Computed values

compound & space group & case & functional & isotropic ¹⁷O hyperfine coupling a [MHz] & axial ¹⁷O hyperfine coupling b (A∥ = a + 2b) [MHz] & net spin on the atom (in its Voronoi cell) [electrons] & net s spin on the atom (in its PAW sphere) [electrons] & net p spin on the atom (in its PAW sphere) [electrons] \\
\hline
anatase TiO2 & I41/amd & Sn on Ti's site, charge +1, spin 1/2, about C2v symmetry, nucleus: O with 3 Ti at 1.92 to 1.99 Å, 2.71 Å from the atom with the most spin, mean of 4 alike & hybrid DFT (HSE06) & -8.97 & -7.06 & 0.040 & 0.001 & 0.036 \\